First-principles data

We ran HSE06 on V_O–2Cl complex near the interface of a-SiO₂ on a-InGaZnO₄ (1.3 Å from interface 1 on the amorphous InGaZnO₄ side) (remark: one site in one model; a metastable level; the glass itself may hold the carrier; includes a wider rearrangement of the stack; its depth differs with its charge; this method missed its lab check) and found that its (+2/+1) charge transition level above the a-InGaZnO₄ VBM is 2.27 eV.

When substitutional C on an O site with added F near the amorphous Al₂O₃/amorphous InGaZnO₄ interface (1.2 Å from interface 1 on the amorphous InGaZnO₄ side) is calculated with HISS (remark: one site in one model; the glass itself may hold the carrier; a nearby site is lower; a lower state of another sort isn't counted; includes a wider rearrangement of the stack; an unsure charge correction; its depth differs with its charge; the same calculation in HSE06 missed its lab check), the (+5/+3) charge transition level above the a-InGaZnO₄ VBM is 3.52 eV.